Compound & Space group & Method & Result \\
\hline
Sr3Fe2NbO9 & No. 164 & r²SCAN+U & nearest-neighbour bond length d(Fe–O) 1.95 Å; nearest-neighbour bond length d(Nb–O) 1.97 Å; nearest-neighbour bond length d(Sr–O) 2.72 Å \\
KCe2Br8 & P-1 & r²SCAN+U & Ce magnetic moment 0.70 Bohr magnetons \\
Sr5Bi2OS & P4/mmm & r²SCAN+rVV10 & modulus of elasticity in shear 29.7 GPa; E 72.7 GPa; Poisson's ratio (μ) 0.22; ρ 5.37 g/cm³; modulus of hydrostatic compression 43.9 GPa; universal anisotropy 0.09 \\
SrNbRuAs2 & No. 119 & r2SCAN meta-GGA & resistivity–mean free path product along the worst axis 127 ×10⁻¹⁶ Ω m² \\
SbHCl6 & P-1 & r²SCAN+rVV10 & theoretical minimum vertical gap between the valence and conduction bands 2.38 eV; theoretical band gap with SOC 2.32 eV \\
Tl4TeSe2 & No. 63 & r²SCAN+rVV10 & reflectance at a wavelength of 450 nm 35 %; reflectance at a wavelength of 550 nm 33 %; reflectance at a wavelength of 633 nm 35 %; reflectance at a wavelength of 650 nm 37 % \\
BaAuGe & No. 187 & r2SCAN meta-GGA & cell volume per atom 28.2 A^3/atom \\
C12H14Br2N2Zn & No. 15 & r²SCAN+rVV10 & E above hull 133 meV/atom; cohesion energy 4.68 eV/atom; ρ 2.02 g/cm³ \\
PdV2S5 & No. 12 & r2SCAN meta-GGA & modulus of elasticity in shear 20.1 GPa; E 53.7 GPa; Poisson's ratio (μ) 0.34; ρ 4.35 g/cm³; modulus of hydrostatic compression 44.7 GPa; universal anisotropy 26 \\
SrCu2Ga & No. 166 & r2SCAN meta-GGA & Sr 4d partial density of states at the Fermi level per eV per Sr atom 0.50; Cu 3d partial density of states at the Fermi level per eV per Cu atom 0.14; Ga 4s partial density of states at the Fermi level per eV per Ga atom 0.037; Ga 4p partial density of states at the Fermi level per eV per Ga atom 0.75 \\
GeO2 & No. 119 & r2SCAN meta-GGA & effective mass of electrons in the (001) plane 0.52 m_e; electron effective mass along c 0.53 m_e \\
CsAgSe4 & No. 19 & r²SCAN+rVV10 shifted to the HSE06 gap & refractive index extrapolated to infinite wavelength 2.57; optical permittivity ε_opt 6.61; real refractive index (589 nm) 3.18; birefringence Δn at long wavelengths 0.381; birefringence at 589 nm 0.595; direct optical absorption onset E_onset at 1 μm⁻¹ 2.12 eV \\